DFT results

non-crystalline Te$_{0.291}$Ge$_{0.28}$S$_{0.279}$Si$_{0.1}$Ga$_{0.05}$
functional: a learned potential
ρ$_{mass}$: 4.033 g cm⁻³
atomic number density ρ$_{0}$: 33.417 atoms/nm³
average coordination number: 2.931

non-crystalline silicon magnesium oxynitride (Si$_{0.52}$Mg$_{0.48}$O$_{0.744}$N$_{0.517}$)
functional: r²SCAN+rVV10
remark: a learned potential made the glass
mass density ρ$_{m}$: 2.897 g cm⁻³
E: 143.360 GPa
average cation coordination: 4.367
average distance between bonded atoms: 1.896 Å
formation energy per atom (E$_{form}$): -2.192 eV atom⁻¹